gallium arsenide (#216), Li interstitial at an extrinsic (111) SF, q = +1, with respect to the lowest-energy bulk site on the polar fault's low-energy side
functional: r²SCAN (VASP)
remark: not checked against measurements; uncertain by about 0.005 eV from the potential step across the fault
site energy at 0.4 Å from the fault center toward the anion face, next to 4 Ga and 6 As: 0.111 eV
relative energy of the site coordinated by 4 As, 0.4 Å from the fault centre towards the cation-terminated face: -0.021 eV
site energy at 3.3 Å from the fault center toward the anion face, next to 3 As and 3 Ga: -0.013 eV
site energy at 4.9 Å from the fault center toward the cation face, next to 3 As and 3 Ga: 0.523 eV
relative energy of the site coordinated by 4 As, 6.2 Å from the fault centre towards the anion-terminated face: -0.009 eV
site energy at 10.2 Å from the fault center toward the anion face, next to 4 Ga and 6 As: 0.143 eV

Au (Fm-3m), Y on Au's site at the coherent twin boundary on (111), relative to its site in the bulk
functional: PBEsol on rescaled r²SCAN geometries (VASP)
remark: not checked against measurements
site energy at 0.0 Å from the fault center (hexagonal stacking): 0.000 eV
E_site at d = 2.4 Å from the fault center (cubic layer): -0.026 eV

carbon (#227), substitutional B on the C site at the (111) intrinsic stacking fault, defect charge 0, associated carrier present (high-doping regime), vs. its site in the bulk
functional: HSE06 on r²SCAN geometries (VASP)
remark: not checked against measurements; the cell has little or no gap
site energy at 0.3 Å from the fault center (hexagonal stacking): -0.207 eV
site energy at 1.8 Å from the fault center (hexagonal stacking): -0.145 eV

silicon carbide (#186), substitutional O on the Si site at the (5,3) triple Shockley stacking fault on the (0001) plane, 4H host, Zhdanov sequence running toward the Si-terminated surface, 0 charge state, energy zero at its bulk hexagonal site
functional: r²SCAN (VASP)
remark: not checked against measurements
site energy E_site in cubic (ABC) stacking at a distance of 0.9 Å from the central plane of the fault in the anion-face direction: 0.003 eV
site energy at 1.6 Å from the fault center toward the cation face (hexagonal stacking): -0.009 eV
site energy E_site in cubic (ABC) stacking at a distance of 3.5 Å from the central plane of the fault in the anion-face direction: 0.006 eV
relative energy of the site with local cubic stacking 4.1 Å from the fault midplane on the cation-face side: 0.000 eV
site energy E_site in cubic (ABC) stacking at a distance of 13.5 Å from the central plane of the fault in the anion-face direction: 0.024 eV

scandium trialuminide (#221), Mo substituting for Al at the (111) coherent twin boundary, reflection twin boundary, value at this site minus that at its bulk site
functional: RPBE on rescaled r²SCAN geometries (VASP)
remark: not checked against measurements
segregation energy at a site with 8 aluminum and 4 scandium neighbours, 0.0 Å from the fault centre: -0.101 eV
segregation energy at a site with 8 aluminum and 4 scandium neighbours, 2.3 Å from the fault centre: -0.024 eV

CdSe (P63mc), P on Se's site at the I2 stacking fault on (0001), charge -1, relative to its site in the bulk on the polar fault's lower-energy side
functional: PBEsol on rescaled r²SCAN geometries (VASP)
remark: not checked against measurements; uncertain by about 0.01 eV from the potential step across the fault
site energy E_site in cubic (ABC) stacking at a distance of 0.4 Å from the central plane of the fault in the anion-face direction: 0.013 eV
relative energy of the site with local cubic stacking 3.1 Å from the fault midplane on the cation-face side: -0.003 eV

aluminum antimonide (#216), substitutional Sb on the Al site at the (111) intrinsic stacking fault, q = 0, with respect to the same defect in the bulk
functional: PBEsol on rescaled r²SCAN geometries (VASP)
remark: not checked against measurements
site energy at 0.5 Å from the fault center toward the cation face (hexagonal stacking): -0.188 eV
segregation energy E_seg (negative if favourable) in locally hexagonal stacking, 3.1 Å from the fault centre on the anion-face side: -0.035 eV

Ir (Fm-3m), solute Si on the (111) surface, unreconstructed, with the B step (close-packed, with a triangular microfacet), on the vicinal (332) surface with terraces 12.5 Å wide, one Si per 8.1 Å of step, relative to Si in place of a top-layer Ir atom in the terrace's middle
functional: PBEsol
remark: not checked against measurements
site energy E_site of an impurity substituting for a host Ir atom in the step-edge row: -0.86 eV
energy of the adatom site at the step, with the extra Ir atom at its bulk chemical potential: -0.75 eV
site energy of the solute adsorbed on the terrace, with a bulk reservoir for the extra iridium atom: -0.04 eV

gallium phosphide (#216), interstitial Na at the (110) antiphase boundary, with a lateral rigid-body translation from the ideal structure, +1 charge state, with respect to its preferred site in the bulk
functional: PBEsol on rescaled r²SCAN geometries (VASP)
remark: not checked against measurements
segregation energy at a site with 5 gallium and 5 phosphorus neighbours, 1.0 Å from the fault centre: -0.010 eV
segregation energy at a site with 4 gallium and 6 phosphorus neighbours, 2.9 Å from the fault centre: -0.098 eV